DFT results

We ran PBE+U on NaNi3F7 (Imma) and found that its largest spin moment on one atom is 1.850 μB. When GeVCSn (P3m1) is calculated with AM05 (remark: not the ground state), the energy of formation is 0.72 eV/atom.